Calculations on Lu4Mn13C4 (space group Cmmm) with DFT (PBE) yield a formation energy of 0.01 eV atom⁻¹.

Calculations on ZnMgO2 (space group Cm, monoclinic) with PBE+D3 yield a formation energy of -2.01 eV atom⁻¹.

With r2SCAN meta-GGA, we obtain for Cu3Ir (space group Fm-3m, cubic) a formation energy of 0.17 eV atom⁻¹.

Calculations on FeBiLaScO6 (space group R3, rhombohedral) with DFT (PBEsol) yield a formation energy of -2.43 eV atom⁻¹.

With MACE-MPA-0 (machine-learned potential), we obtain for InMg2AgSe4 (space group Cm, monoclinic) a formation energy of -0.83 eV atom⁻¹.

Calculations on AlInNSb (space group R3m, rhombohedral) with DFT (PBEsol) yield a formation energy of -0.01 eV atom⁻¹.

With DFT (PBEsol), we obtain for SnAg4Mg (space group F-43m, cubic) (remark: doubtful: it includes the strain energy of another functional's geometry) a formation energy of -0.06 eV atom⁻¹.

Calculations on PdCo (space group R-3m, rhombohedral) with optB88-vdW (remark: doubtful: it includes the strain energy of another functional's geometry) yield a formation energy of 0.12 eV atom⁻¹.

Experiment gives SiC (cubic, beta, F-43m) a formation enthalpy of -65.3 kJ/mol (298.15 K). Calculations on 27R-silicon carbide with PW91 (remark: doubtful: it includes the strain energy of another functional's geometry) yield a formation energy of -0.25 eV atom⁻¹.

Calculations on PZO (space group Pnma, orthorhombic) with AM05 (remark: doubtful: it includes the strain energy of another functional's geometry) yield a formation energy of -2.54 eV atom⁻¹.

Calculations on PdPt2CoSi4 (space group Pm, monoclinic) with PET-OMat-S (machine-learned potential) yield a formation energy of -0.60 eV atom⁻¹.

Calculations on HfSi3C3Sn (space group Cm, monoclinic) with PET-OMat-S (machine-learned potential) yield a formation energy of 0.20 eV atom⁻¹.

With PET-OMat-S (machine-learned potential), we obtain for Co3PtSi8 (space group Pmmm) a formation energy of -0.45 eV atom⁻¹.

Calculations on CdMgSe2 (space group R3m, rhombohedral) with DFT (PBE) yield a formation energy of -0.94 eV atom⁻¹.

Calculations on HZO (space group P2_1, monoclinic) with DFT (PBEsol) yield a formation energy of -3.61 eV atom⁻¹.

With MACE-MPA-0 (machine-learned potential), we obtain for AgNi4Er (space group F-43m, cubic) a formation energy of -0.31 eV atom⁻¹.